First-principles data

At the r²SCAN+rVV10 fit to orders, Monte Carlo level, orthorhombic Cr₂Se₂IBr [Imm2, #44] shows a magnetic ordering temperature from energy mapping of 63 K. According to r²SCAN+rVV10 fit to orders, Monte Carlo, monoclinic VSI [P2₁/m, #11] (remark: from a model that lacks a coupling along its rows) has a magnetic ordering temperature from energy mapping of 297 K.